rev-vdW-DF2 predicts that the AbA BcB AbA CaC AbA polytype of 5-layer MoSe2 (sites lettered from the bottom, anions in capitals) (remark: not checked against measurements) has a VBM relative to the vacuum level above of -5.209 eV and a conduction band edge with respect to the vacuum level above the slab of -4.317 eV. DFT-LDA predicts that a bilayer of SnSSe (Se-Sn-S from the bottom) on SnSe2 in AbC AbC stacking (sites lettered from the bottom, anions in capitals, strained to a common lattice) (remark: not checked against measurements) has a VBM relative to the vacuum level above of -6.292 eV and a conduction band edge with respect to the vacuum level above the slab of -5.721 eV. rev-vdW-DF2 gives a bilayer of α-In2Se3-type In2Te3 (fourfold side down) in AbBcA CbBaC stacking (sites lettered from the bottom, anions in capitals) (remark: not checked against measurements; rough, as the gap is nearly or fully closed; a layer's own planes slip at some shifts, so it may keep its form only by symmetry) a VBM relative to the vacuum level above of -5.636 eV and a conduction band edge with respect to the vacuum level above the slab of -5.619 eV. rev-vdW-DF2 with spin-orbit coupling predicts that a 5-layer stack of H-MoTe2 in AbA BcB AbA CaC AbA stacking (sites lettered from the bottom, anions in capitals) (remark: not checked against measurements) has a valence-band maximum (VBM) at K vs. vacuum above the slab of -4.898 eV, a VBM weight on layer 1 from the bottom of 2 %, a VBM weight on layer 2 from the bottom of 96 %, a VBM weight on layer 3 from the bottom of 2 %, a VBM weight on layer 4 from the bottom of 0.00 % and a VBM weight on layer 5 from the bottom of 0.00 %. r²SCAN+rVV10 gives an NbOI2-type monolayer of NbOCl2 (at -2% biaxial strain, relaxed from a polar start) (remark: not checked against measurements; it has no polar well) a valence-band maximum (VBM) at S vs. vacuum above the slab of -6.322 eV and a CBM energy at the Y point referenced to the top-surface vacuum level of -5.285 eV. optB86b-vdW predicts that bilayer WSi2N4 in the parallel AbBcBbA BcCaCcB configuration (at +4% biaxial strain, sites lettered from the bottom, anions in capitals) (remark: not checked against measurements) has a VBM relative to the vacuum level above of -4.810 eV and a conduction band edge with respect to the vacuum level above the slab of -3.835 eV. optB86b-vdW gives a vertical stack of monolayer ZrS2 (top) and polar monolayer CuInP2Se6 (bottom) (√3×√3 on 1×1 cells, rotated by 30°, the polar layer strained to fit, the polar layer's dipole away from ZrS2, which lies on its side without the Cu) (remark: not checked against measurements) a VBM relative to the vacuum level above of -5.845 eV and a conduction band edge with respect to the vacuum level above the slab of -5.470 eV. optB86b-vdW gives a 1T-MgCl2 bilayer in the AA (AbC AbC) configuration (sites lettered from the bottom, anions in capitals) (remark: not checked against measurements) a VBM relative to the vacuum level above of -8.285 eV and a conduction band edge with respect to the vacuum level above the slab of -2.446 eV. r²SCAN+rVV10 gives a bilayer of H-MoSTe (Te-Mo-S from the bottom) on H-MoSTe (S-Mo-Te from the bottom) in AbA CbC stacking (sites lettered from the bottom, anions in capitals) (remark: not checked against measurements) a VB edge position at Γ relative to E_vac on the upper side of -6.070 eV, a VBM weight on layer 1 from the bottom of 50 %, a VBM weight on layer 2 from the bottom of 50 %, an energy of the conduction band bottom at 0.59 of the Γ-to-K line with the top-side vacuum level set to zero of -5.005 eV, a CBM weight on layer 1 from the bottom of 50 % and a CBM weight on layer 2 from the bottom of 50 %. DFT-LDA gives an SnS-type monolayer of Sn2STe (Sn and S above, Sn and Te below) (relaxed from a polar start) (remark: not checked against measurements) a VBM relative to the vacuum level above of -4.232 eV and a conduction band edge with respect to the vacuum level above the slab of -3.624 eV. r²SCAN+rVV10 gives the PtSe2/In2Te3 heterobilayer with polar α-In2Se3-type In2Te3 (2×2 on √3×√3 cells, rotated by 30°, the polar layer strained to fit, the polar layer's dipole away from PtSe2, which lies on its sixfold side) (remark: not checked against measurements) a valence band maximum relative to the vacuum above (at 0.40 of the way from Γ to K in the supercell's folded zone) of -5.776 eV, a VBM weight on layer 1 from the bottom of 100 %, a VBM weight on layer 2 from the bottom of 0.00 %, a conduction band minimum relative to the vacuum above, at M in the supercell's folded zone of -4.913 eV, a CBM weight on layer 1 from the bottom of 90 % and a CBM weight on layer 2 from the bottom of 10 %. rev-vdW-DF2 predicts that a bilayer of GaSe-type GaInTe2 (Te-Ga-In-Te from the bottom) on GaSe-type GaInTe2 (Te-In-Ga-Te from the bottom) in AbbA BaaB stacking (sites lettered from the bottom, anions in capitals) (remark: not checked against measurements) has a VBM relative to the vacuum level above of -5.235 eV and a conduction band edge with respect to the vacuum level above the slab of -4.486 eV. rev-vdW-DF2 with spin-orbit coupling predicts that 2L MoSSe (SMoSe–SeMoS, AbA BcB stacking) (at +2% biaxial strain, sites lettered from the bottom, anions in capitals) (remark: not checked against measurements) has a VB edge position at Γ relative to E_vac on the upper side of -5.951 eV, a VBM weight on layer 1 from the bottom of 44 %, a VBM weight on layer 2 from the bottom of 56 %, a CBM energy at the K point referenced to the top-surface vacuum level of -4.941 eV, a CBM weight on layer 1 from the bottom of 100 % and a CBM weight on layer 2 from the bottom of 0.00 %. HSE06 on r²SCAN+rVV10 geometries gives a bilayer of BiTeBr (Br-Bi-Te from the bottom) on BiTeBr (Te-Bi-Br from the bottom) in AbC AcB stacking (sites lettered from the bottom, anions in capitals) (remark: not checked against measurements) a valence band edge vs. the vacuum level above the top surface (at 0.20 of the way along Γ→K) of -6.127 eV, a VBM weight on layer 1 from the bottom of 42 %, a VBM weight on layer 2 from the bottom of 58 %, an EC(Γ) − E_vac,top of -3.988 eV, a CBM weight on layer 1 from the bottom of 55 % and a CBM weight on layer 2 from the bottom of 45 %. HSE06 on r²SCAN+rVV10 geometries gives a bilayer of HfSSe (Se-Hf-S from the bottom) on HfSSe (S-Hf-Se from the bottom) in AbC AcB stacking (sites lettered from the bottom, anions in capitals) (remark: not checked against measurements) a VB edge position at Γ relative to E_vac on the upper side of -6.271 eV, a VBM weight on layer 1 from the bottom of 72 %, a VBM weight on layer 2 from the bottom of 28 %, an EC(M) − E_vac,top of -4.801 eV, a CBM weight on layer 1 from the bottom of 5 % and a CBM weight on layer 2 from the bottom of 95 %. HSE06 on r²SCAN+rVV10 geometries predicts that a parallel bilayer of CdI2-type ZnBr2 on ZrS2 in AbC BcA stacking (sites lettered from the bottom, anions in capitals, strained to a common lattice) (remark: not checked against measurements) has a VB edge position at Γ relative to E_vac on the upper side of -7.106 eV, a VBM weight on layer 1 from the bottom of 100 %, a VBM weight on layer 2 from the bottom of 0.00 %, an EC(M) − E_vac,top of -5.030 eV, a CBM weight on layer 1 from the bottom of 100 % and a CBM weight on layer 2 from the bottom of 0.00 %. r²SCAN+rVV10 predicts that PtSSe (Se-Pt-S from the top) on ZrS2 in the AbC AbC stacking (sites lettered from the bottom, anions in capitals, strained to a common lattice) (remark: not checked against measurements) has a valence band edge vs. the vacuum level above the top surface (at 0.25 of the way along Γ→K) of -5.665 eV, a VBM weight on layer 1 from the bottom of 19 %, a VBM weight on layer 2 from the bottom of 81 %, an EC(M) − E_vac,top of -4.718 eV, a CBM weight on layer 1 from the bottom of 99 % and a CBM weight on layer 2 from the bottom of 1 %. DFT-LDA gives a bilayer of GaSe-type Ga2SeTe (Se-Ga-Ga-Te from the bottom) on SnSe2 in AbC BaaB stacking (sites lettered from the bottom, anions in capitals, strained to a common lattice) (remark: not checked against measurements; rough, as the gap is nearly or fully closed) a VBM relative to the vacuum level above of -5.001 eV and a conduction band edge with respect to the vacuum level above the slab of -5.004 eV. rev-vdW-DF2 with spin-orbit coupling predicts that a heterobilayer of HfSSe over SnS2, stacked AbC BaC, with atomic planes S, Hf, Se from the bottom up in the upper layer (sites lettered from the bottom, anions in capitals, strained to a common lattice) (remark: not checked against measurements) has a VB edge position at Γ relative to E_vac on the upper side of -5.781 eV, a VBM weight on layer 1 from the bottom of 0.00 %, a VBM weight on layer 2 from the bottom of 100 %, an EC(M) − E_vac,top of -5.449 eV, a CBM weight on layer 1 from the bottom of 98 % and a CBM weight on layer 2 from the bottom of 2 %. r²SCAN+rVV10 predicts that an SnS-type monolayer of SiGeS2 (Si and S above, Ge and S below) (relaxed from a polar start) (remark: not checked against measurements; another form is lower than the polar one) has a VB edge position at Γ relative to E_vac on the upper side of -5.724 eV and an energy of the conduction band bottom at 0.80 of the Γ-to-Y line with the top-side vacuum level set to zero of -4.009 eV. DFT (r2SCAN) predicts that a single TiOCl2 sheet adopting the NbOI2 crystal structure (relaxed from a polar start) (remark: not checked against measurements; another form is lower than the polar one) has a VBM relative to the vacuum level above of -8.043 eV and a conduction band edge with respect to the vacuum level above the slab of -5.622 eV. DFT-LDA gives GaInS2Se in a single α-In2Se3-type layer with bottom-up stacking S, Ga, Se, In, S (relaxed from a polar start, fourfold metal below and sixfold above) (remark: not checked against measurements) a VBM relative to the vacuum level above of -6.553 eV and a conduction band edge with respect to the vacuum level above the slab of -6.159 eV. r²SCAN+rVV10 gives a bilayer of WSiGeN4 (N-Si-N-W-N-Ge-N from the bottom) on WSi2N4 in AbBcBbA BaAcAaB stacking (sites lettered from the bottom, anions in capitals, strained to a common lattice) (remark: not checked against measurements) a VB edge position at Γ relative to E_vac on the upper side of -5.636 eV, a VBM weight on layer 1 from the bottom of 52 %, a VBM weight on layer 2 from the bottom of 48 %, a CBM energy at the K point referenced to the top-surface vacuum level of -3.656 eV, a CBM weight on layer 1 from the bottom of 0.00 % and a CBM weight on layer 2 from the bottom of 100 %. DFT-LDA predicts that the PtSSe-on-GaS heterobilayer in the AbbA BcA stacking, PtSSe planes Se-Pt-S bottom to top (sites lettered from the bottom, anions in capitals, strained to a common lattice) (remark: not checked against measurements) has a VBM relative to the vacuum level above of -6.481 eV and a conduction band edge with respect to the vacuum level above the slab of -4.951 eV. DFT (r2SCAN) predicts that an α-In2Se3-type GaInSe3 monolayer ordered Se-Ga-Se-In-Se upward (the polar form is the one with its fourfold metal below, in the reversed form with its fourfold metal above, on the polar form's lattice) (remark: not checked against measurements) has a VBM relative to the vacuum level above of -5.458 eV and a conduction band edge with respect to the vacuum level above the slab of -4.012 eV. rev-vdW-DF2 with spin-orbit coupling predicts that a bilayer of GaSe-type Ga2SSe (Se-Ga-Ga-S from the bottom) on GaSe-type Ga2SSe (S-Ga-Ga-Se from the bottom) in AbbA CbbC stacking (sites lettered from the bottom, anions in capitals) (remark: not checked against measurements) has a valence band edge vs. the vacuum level above the top surface (at 0.21 of the way along Γ→K) of -6.004 eV, a VBM weight on layer 1 from the bottom of 50 %, a VBM weight on layer 2 from the bottom of 50 %, an EC(Γ) − E_vac,top of -4.406 eV, a CBM weight on layer 1 from the bottom of 50 % and a CBM weight on layer 2 from the bottom of 50 %. rev-vdW-DF2 predicts that a bilayer of GaSe-type Ga2SSe (S-Ga-Ga-Se from the bottom) on PtSe2 in AbC AccA stacking (sites lettered from the bottom, anions in capitals, strained to a common lattice) (remark: not checked against measurements) has a VBM relative to the vacuum level above of -5.352 eV and a conduction band edge with respect to the vacuum level above the slab of -4.117 eV. rev-vdW-DF2 predicts that the ZrSSe-on-PtSe2 bilayer, AbC BcA stacked, with the ZrSSe layer ordered Se-Zr-S upward (sites lettered from the bottom, anions in capitals, strained to a common lattice) (remark: not checked against measurements) has a VBM relative to the vacuum level above of -5.775 eV and a conduction band edge with respect to the vacuum level above the slab of -5.342 eV.